Computed values

CN2Zn [No. 166] by DFT-LDA → electron effective mass 0.72 m₀
CsRbNa2S2 [P4mm] by MS2 → electron effective mass 0.31 m₀